Calculated properties

Formula  System  Functional  Remark  Overall ΔE per removed atom [eV]
AlF3 in the amorphous phase  reaction Al* + 3 F* + Zn(C2H5)2(g) → Al vacancy + AlF2(C2H5)(g) + ZnF(C2H5)(g) at a top Al atom (originally bonded to 5 F), in-plane supercell area: 1.39 nm2  HSE06-D3(BJ)//r²SCAN+rVV10  r2SCAN+rVV10 missed its lab check on which materials etch; one site of one small amorphous model  4.44